Computed values

compound  symmetry  case  functional  result
orthorhombic Al1 B4 Mg1  Immm  -  HSE06  average DOS within approximately ±0.2 eV of the Fermi level 0.092 states/eV per atom
MgMnCo2  P4/mmm  -2.25% biaxial strain in the (001) plane, other dimensions held  r²SCAN+rVV10  average DOS within approximately ±0.2 eV of the Fermi level 0.745 states/eV per atom; ⟨vF⟩ 2.590 10⁵ m/s; spin polarisation of the electronic states near the Fermi level 10.36 %; largest local magnetic moment (spin contribution) 2.438 μB; strain energy 12.90 meV per atom; average in-plane stress (tensile positive) -7.977 GPa
SrCu2P  I-4m2  -  HSE06  average DOS within approximately ±0.2 eV of the Fermi level 0.417 states/eV per atom; ⟨vF⟩ 4.494 10⁵ m/s
trigonal LiGaTe₂ (lithium gallium ditelluride)  P3m1  in the unit cell of LiAlTe₂  PBEsol+D3(BJ)  average DOS within approximately ±0.2 eV of the Fermi level 0.219 states/eV per atom; ⟨vF⟩ 3.618 10⁵ m/s